Computed values

HISS gives Cs(K) in K₂HfTaO₆ (Fm-3m) (1 out of 8) a density of states N(E) averaged over approximately EF ± 0.4 eV of 0.428 states/eV per atom.
r²SCAN+rVV10 gives V(Zr)⁰ in ZrCo₄Au (F-43m) (24-atom supercell) a density of states N(E) averaged over approximately EF ± 0.4 eV of 0.928 states/eV per atom, a spin polarisation near the Fermi level of -54.06 %, a total spin moment ms of the cell of 26.95 μ_B and a max. atomic spin moment ms of 1.915 μ_B.
DFT (r2SCAN) predicts that B substituting for C in V3Al2C (P4132) (12.5% B) has a density of states N(E) averaged over approximately EF ± 0.4 eV of 0.487 states/eV per atom.
DFT-LDA gives Sb(As) (4-fold site) in Ca₂Cu₄GeAs₃ (C222) (1 out of 9) a density of states N(E) averaged over approximately EF ± 0.4 eV of 0.276 states/eV per atom.
DFT (PBEsol) predicts that a neutral Sr vacancy in Sr2Au (Pnnm) (24-atom cell) has a density of states N(E) averaged over approximately EF ± 0.4 eV of 0.593 states/eV per atom.
hybrid DFT (HSE06) predicts that In substituting for Mo in TaMoN (P4/nmm) (1 in 8) has a density of states N(E) averaged over approximately EF ± 0.4 eV of 0.240 states/eV per atom.
hybrid DFT (HSE06) gives PdAu3Cu2In3 (P-62m) a density of states N(E) averaged over approximately EF ± 0.4 eV of 0.264 states/eV per atom.
r²SCAN+D3(BJ) gives Na(Zr) in ZrTe (P-6m2) (doped with 6.25% sodium) a density of states N(E) averaged over approximately EF ± 0.4 eV of 0.402 states/eV per atom.
TM predicts that Se(Te) in Sc₂Pd₈Te (P4/mmm) (1 out of 4) has a density of states N(E) averaged over approximately EF ± 0.4 eV of 0.322 states/eV per atom.
HSE12s gives In6Se3S2 (C2/m) a density of states N(E) averaged over approximately EF ± 0.4 eV of 0.180 states/eV per atom.
DFT (r2SCAN) gives Lu(Ru) (site 1 of 2) in 9R-BaRuO₃ (R-3m) (1 out of 6) a density of states N(E) averaged over approximately EF ± 0.4 eV of 0.589 states/eV per atom.
DFT (r2SCAN) gives Cu(Ir) (next to 11 Ir and 1 W) in WIr₈ (I4/mmm) (1 out of 24) a density of states N(E) averaged over approximately EF ± 0.4 eV of 0.774 states/eV per atom.